Compound  Symmetry  Theory  Volume [Å³ per atom]
K3SrAlO4  C2  DFT (PBE)  22
Zr$_{2}$N$_{2}$Se  P6$_{3}$/mmc, no. 194  r2SCAN+rVV10  15